crystal	space group	functional	remark	result	measured
AlBAsSb	R3m, rhombohedral	SevenNet-0 (machine-learned potential)	doubtful: it relaxed to a cell whose proportions differ from the given one's by over 8%	elastic constant C44 21.70 GPa; Poisson's ratio (Hill average) 0.386; Vickers hardness (empirical estimate) 2.634 GPa; longitudinal speed of sound in a polycrystal 4.404 km/s; transverse speed of sound in a polycrystal 1.901 km/s; elastic Debye temperature 234.9 K	-
CdMnSe2	R3m	MACE-MPA-0+D3(BJ) (machine-learned potential)	-	elastic constant C44 8.36 GPa	-
tetragonal perovskite sodium metatantalate	-	GGA-PBE	-	elastic constant C44 85.03 GPa	-
1T-stannic selenide	-	PBE+D3(BJ)	-	elastic constant C44 10.79 GPa	-
Ga8Se7S	P3m1, trigonal	PET-OMat-S+D3(BJ) (machine-learned potential)	-	elastic constant C44 8.80 GPa	-
NaKH2	P4/mmm, tetragonal	MACE-MPA-0 (machine-learned potential)	-	elastic constant C44 13.55 GPa; Poisson's ratio (Hill average) 0.214; longitudinal speed of sound in a polycrystal 5.241 km/s; transverse speed of sound in a polycrystal 3.161 km/s; elastic Debye temperature 392.0 K	-
FeCoNi	I4mm, tetragonal	PET-OMat-S (machine-learned potential)	-	elastic constant C44 84.09 GPa	-
Sc2BiAlO6	R3, rhombohedral	SevenNet-0 (machine-learned potential)	-	elastic constant C44 61.91 GPa; Poisson's ratio (Hill average) 0.324; longitudinal speed of sound in a polycrystal 6.362 km/s; transverse speed of sound in a polycrystal 3.249 km/s; elastic Debye temperature 471.4 K	-
WPdSi	P-62m	PET-OMat-S (machine-learned potential)	-	elastic constant C44 132.7 GPa; highest zone-centre vibration of the computed cell 404.3 cm⁻¹	-
LiCo3Fe3Si3Ge	R3m, rhombohedral	PET-OMat-S (machine-learned potential)	-	elastic constant C44 59.58 GPa; highest zone-centre vibration of the computed cell 514.6 cm⁻¹; energy of mixing from LiCo3Fe3Ge4 and LiCo3Fe3Si4 in the R3m structure 4.454 meV/atom; Poisson's ratio (Hill average) 0.299; longitudinal speed of sound in a polycrystal 6.492 km/s; transverse speed of sound in a polycrystal 3.476 km/s	-
LaPdRuSn2	I-4m2	PET-MAD-S 1.6 (machine-learned potential)	-	elastic constant C44 25.41 GPa	-
CsErS4	P4/nbm	MACE-MPA-0 (machine-learned potential)	not the ground state	elastic constant C44 14.40 GPa; highest zone-centre vibration of the computed cell 444.7 cm⁻¹; Poisson's ratio (Hill average) 0.292; longitudinal speed of sound in a polycrystal 3.878 km/s; transverse speed of sound in a polycrystal 2.101 km/s; elastic Debye temperature 236.4 K	-
In4AlP5	R3m, rhombohedral	GFN1-xTB (tight binding)	-	elastic constant C44 23.89 GPa; Poisson's ratio (Hill average) 0.325; Vickers hardness (empirical estimate) 4.042 GPa	-
HgCdTe2	I-42d, tetragonal	MACE-MPA-0 (machine-learned potential)	-	elastic constant C44 19.27 GPa; Poisson's ratio (Hill average) 0.333; longitudinal speed of sound in a polycrystal 2.865 km/s; transverse speed of sound in a polycrystal 1.433 km/s; elastic Debye temperature 143.8 K	-
ScAlO3	R3c	MACE-MPA-0 (machine-learned potential)	-	elastic constant C44 101.5 GPa; highest zone-centre vibration of the computed cell 693.8 cm⁻¹; Poisson's ratio (Hill average) 0.260; longitudinal speed of sound in a polycrystal 8.927 km/s; transverse speed of sound in a polycrystal 5.085 km/s; elastic Debye temperature 780.6 K	ScAlO3 (perovskite, Pnma): longitudinal speed of sound 10.08 km/s (isotropic aggregate value), transverse speed of sound 5.72 km/s (isotropic aggregate value)
MgZnSiGeO6	R3, rhombohedral	MACE-MPA-0 (machine-learned potential)	-	elastic constant C44 54.53 GPa; highest zone-centre vibration of the computed cell 706.9 cm⁻¹; energy of mixing from MgZnGe2O6 and MgZnSi2O6 in the R3 structure 3.165 meV/atom; Poisson's ratio (Hill average) 0.291; longitudinal speed of sound in a polycrystal 7.599 km/s; transverse speed of sound in a polycrystal 4.128 km/s	-